Calculated properties

RPBE//rev-vdW-DF2 run on N(CH₃)₃ adsorbed on Al/Ru-terminated RuAl(110), in-plane cell area 1.01 nm² (remark: not checked against measurements; at best metastable in rev-vdW-DF2) finished: coverage-averaged adsorption energy at 3.0/nm², per adsorbate, negative when stable = 0.42 eV, coverage-averaged adsorption energy at 3.9/nm², per adsorbate, negative when stable = 0.86 eV
PBEsol on r²SCAN+rVV10 geometries run on rock-salt CaO with 1 Sr for Ca in 16 formula units, stress-free, space group Im-3m, pseudocubic axes a ≤ b ≤ c (remark: not checked against measurements) finished: average calcium Born charge along a = 2.36 e, mean calcium dynamical effective charge along the b axis = 2.36 e, mean Z*cc(Ca) = 2.36 e, average strontium Born charge along a = 2.49 e, mean strontium dynamical effective charge along the b axis = 2.49 e, mean Z*cc(Sr) = 2.49 e
PBEsol at r²SCAN's lattice run on zinc-blende GaSb (F-43m), Be on Ga's site next to a vacancy of Sb, charge 0, Cs symmetry, local vibrational mode: the highest of 3 finished: harmonic vibrational frequency (64-site supercell, single k-point) = 512 1/cm
r²SCAN ΔSCF on r²SCAN+rVV10 geometries run on clean 4H-SiC(112̄0) surface, C atom (bonded to H and 2 C, and to Si of the surface) of intact adsorbed pyridine, adsorbed at a surface density of 0.93 × 10¹⁴ per cm² (remark: not checked against measurements) finished: core-level C 1s binding-energy shift (relative to C bonded to H and 2 C in gaseous pyridine, 1.39 and 1.39 Å from its heavy neighbours) = -1.53 eV, initial-state part of the C 1s shift (relative to C bonded to H and 2 C in gaseous pyridine, 1.39 and 1.39 Å from its heavy neighbours) = 0.33 eV, final-state (screening) part of the C 1s shift (relative to C bonded to H and 2 C in gaseous pyridine, 1.39 and 1.39 Å from its heavy neighbours) = -1.86 eV
RPBE on rescaled PBEsol geometries run on Ir (Fm-3m), solute Co on the (111) surface, unreconstructed, with the B step (close-packed, with a triangular microfacet), on the vicinal (332) surface with terraces 12.5 Å wide, one Co per 8.1 Å of step, with Co in place of a top-layer Ir atom at the step's foot finished: magnetic moment on the Co atom = 1.6 μB
HSE06 hybrid DFT run on arsenic atom replacing gallium in a free-standing GaS monolayer (remark: not checked against measurements) finished: q = 0 formation energy w.r.t. solid As and solid Ga = 2.76 eV
r2SCAN meta-GGA run on Al diffusion along the coincidence interface of Cu(111) with Al-terminated α-Al2O3(0001), 13:4 lattice match, 13.9° rotation, strains of -4.2% and -4.2% in Al₂O₃ (remark: this method missed its lab check; an idealized interface; the cell's two interfaces act on each other across the thin layer) finished: E_segr vs the solute in its ground-state site in bulk Cu (<0 = bound) = -2.08 eV
r2SCAN meta-GGA run on cubic zinc blende Zn₀.₆₇Mg₀.₃₃O with S replacing 2.08% of the anions, zero pressure, one Zn₃₂Mg₁₆O₄₇S SQS (remark: the same calculation in HSE06 missed its lab check) finished: calculated band gap Eg (counting any defect levels) = 1.9 eV
r2SCAN meta-GGA run on zinc telluride (F4̄3m, No. 216), migration of the F interstitial, path: the lowest for long-range travel, charge -1 (remark: not checked against measurements) finished: energy barrier to migration with the cell volume changed hydrostatically by -1.5% = 0.924 eV, energy barrier to migration with the cell volume changed hydrostatically by +1.5% = 0.937 eV, migration energy at -2% biaxial strain in the (001) plane for the most favorable orientation = 0.847 eV, migration energy at +2% biaxial strain in the (001) plane for the most favorable orientation = 0.811 eV, minimum hopping barrier among orientations at ε = -1% under uniaxial stress σ ∥ [110] = 0.915 eV, minimum hopping barrier among orientations at ε = +1% under uniaxial stress σ ∥ [110] = 0.860 eV
LAK on r²SCAN geometries run on amorphous In-Ga-O with In:Ga = 1:5, Ga atom (bonded to 4 O at 1.79 to 1.89 Å) (the lower in coupling of 2 such), quenched, defect-free, sample ID 6 (remark: such values missed their lab check; a learned potential made the glass) finished: ⁷¹Ga QCC (C_Q) = -20.2 MHz
r²SCAN + T-matrix and Boltzmann transport run on wurtzite ZnO (P63mc), Mn on Zn's site, charge +1, 4 unpaired electrons, no free-carrier scattering, 1e20 defects/cm³ (remark: this method missed its lab check on dopants that give free carriers; the defect's scattering is probably a little low; leaves out scattering by the defect's spin or reorientation) finished: average phonon-defect scattering rate at 1.5 THz due to force-constant changes only = 6.2 ns⁻¹, average phonon-defect scattering rate at 2 THz due to force-constant changes only = 49 ns⁻¹, average phonon-defect scattering rate at 3 THz due to force-constant changes only = 26 ns⁻¹, average phonon-defect scattering rate at 4 THz due to force-constant changes only = 25 ns⁻¹
DFT (PBEsol) run on interfacial Ti replacing Sc in the CSL-matched Al₃Sc(111)/AlN(0001̄) interface with N-terminated wurtzite AlN, A = 1.16 nm² per solute, coincidence lattice of 4:13 surface meshes, azimuthal rotation 13.9°, AlN strained by 3.2% and 3.2% (remark: the same calculation in r2SCAN missed its lab check; an idealized interface, with no sites tried inside the AlN; the conductor would break within itself first; the fracture surfaces are metastable) finished: Rice-Wang strengthening energy per solute atom (positive = strengthening, negative = embrittling), solute remaining on the Al₃Sc surface = -0.18 eV